First-principles data

We ran BEEF-vdW on V2CP2 (space group C2/m, No. 12) and found that its N(E) within ~0.4 eV of E_F is 0.458 states/eV per atom.

When Hg5MnSe2Te4 (space group P3m1) is calculated with LDA (remark: not the ground state), the N(E) within ~0.4 eV of E_F is 0.092 states/eV per atom, the spin polarisation of the electronic states near the Fermi level is -0.44 % and the largest local magnetic moment (spin contribution) is 4.644 Bohr magnetons.

We ran optB88-vdW on Mo8CrW (space group P-1, No. 2) and found that its N(E) within ~0.4 eV of E_F is 0.727 states/eV per atom.

When Sc3MnPb2 (space group P-3m1, No. 164) is calculated with PBEsol, the N(E) within ~0.4 eV of E_F is 0.984 states/eV per atom, the spin polarisation of the electronic states near the Fermi level is -41.75 %, the isotropic shear modulus μ (Hill approximation) is 15.18 GPa, the VRH-averaged elastic modulus E is 42.55 GPa, the Γ-point frequency of the computational cell's topmost phonon branch is 219.7 cm^-1 and the largest local magnetic moment (spin contribution) is 3.413 Bohr magnetons.